{"compound": "antimony-doped ZrO2, monoclinic P21/c polymorph, 12.5% cation-site substitution, 3.12% of O sites vacant as compensation", "system": "stress-free, one quasi-random Zr28Sb4O62 cell", "method": "PBEsol", "mean static dielectric constant at fixed strain": 23.4, "lowest principal static κ at fixed strain": 19.3, "intermediate principal component of the static permittivity tensor (clamped)": 23.8, "largest eigenvalue of the static dielectric tensor at fixed strain": 27.2}
{"compound": "wurtzite AlN co-doped with Be (16.7% of cation sites) and Sn (16.7% of cation sites)", "system": "stress-free, one quasi-random Al32Be8Sn8N48 cell", "method": "r²SCAN+rVV10", "remark": "this method missed its lab check", "k_t² [%]": 5.6}
{"compound": "amorphous Si3N4 with 4.3 NH2 and 4.3 NH per nm²", "system": "H2O adsorbed on a full inhibitor layer of hexafluoroacetylacetone (enol) (bound by Hhfac + NH2* → C5HO2F6* + NH3; 1.7 per nm²), 1.16 nm² cell", "method": "HSE06-D3(BJ)//r²SCAN+rVV10", "remark": "r2SCAN+rVV10 missed its lab check on layers' densities and losses; one patch of a glass that a learned potential made; the slab has a lower form", "E_ads of the molecule (negative = bound) [eV]": -0.29}
{"compound": "diamond cubic Si", "system": "Au at a substitutional site (AuSi), charge +1, spin 1, about Cs symmetry, nucleus: Si with 4 Si at 2.35 to 2.36 Å, 5.94 Å from the atom with the most spin, mean of 2 alike", "method": "PBEsol on HSE06 geometries", "remark": "the ground state is unsure; the isotropic part lacks core polarization", "A_iso(²⁹Si) [MHz]": -8.58, "²⁹Si dipolar hyperfine coupling T (A∥ = a_iso + 2T) [MHz]": -2.16}
{"compound": "Si-N hydrolysis in Si(NH2)3-NHSiH3 (SiN cluster model, aqueous, ethylenediamine-assisted)", "system": "3 further explicit waters, etchant at 1 mol/L, associative path", "method": "ωB97M-V/C-PCM//B3LYP-D4", "remark": "this method missed its lab check; the change with temperature is unreliable; probably overstates the barrier, as another protonated group would leave first; ωB97M-V's Si-N barriers are far below those from measured etch rates", "lg(k/s⁻¹) per bond from Eyring theory at 80 °C and c(etchant) = 1 mol/L": -0.7}
{"compound": "oxygen vacancy near the a-Al2O3/a-SiO2 interface", "system": "4.4 Å into the amorphous Al2O3 from interface 1, at a site bonded to 3 Al", "method": "r2SCAN", "remark": "one site in one model; not converged with the cell's size; a lower structure may be missing; the same calculation in HSE06 missed its lab check", "(+2/0) charge transition level above the VBM of amorphous Al2O3 [eV]": 2.79}
{"compound": "α-cristobalite SiO2(101) with 4.9 single silanols per nm²", "system": "reaction O-Sn(NMe2)3* + OH → O-Sn(NMe2)2(NMeCH2)* + H2O (hydrogen abstraction by a radical; following O-H* + Sn(NMe2)4 → O-Sn(NMe2)3* + HNMe2; the grafted Sn is bonded to one O of the surface), 1.63 nm² cell", "method": "ωB97M-V//r²SCAN+rVV10", "remark": "not checked against measurements; depends on whether the radical takes a hydrogen bond", "apparent barrier referenced to separated reactants [eV]": -1.18, "barrier for the back reaction of the adsorbed products [eV]": 0.53}
{"compound": "polar orthorhombic (Pca21) Hf0.5Zr0.5O2 with Ga on 6.25% of the cation sites and compensating vacancies on 1.56% of the O sites", "system": "(001) film at -1% biaxial strain, one quasi-random Hf15Zr15Ga2O63 cell, single domain, axis 1 the long one and 3 along the polarization as counted from fluorite", "method": "LDA", "remark": "not checked against measurements", "stiffness matrix element C11 [GPa]": 398, "stiffness matrix element C22 [GPa]": 410, "stiffness matrix element C33 [GPa]": 418, "stiffness matrix element C23 [GPa]": 150, "stiffness matrix element C13 [GPa]": 132, "stiffness matrix element C12 [GPa]": 180}